Computed values

[HSE06+D3] ordered PtS1.6Se0.4 (P-3m1, No. 164), at 2 GPa: volume = 18 Å³ per atom
[PBEsol] Ti6Nb3FeRu2 (Cmmm), -1.5% uniaxial strain along [100]: volume = 15 Å³ per atom
[PET-OMat-S (machine-learned potential)] PbGe4SiN8 (I-4): volume = 12 Å³ per atom
[PBEsol] LiCu3 (Pm-3m, No. 221): volume = 12 Å³ per atom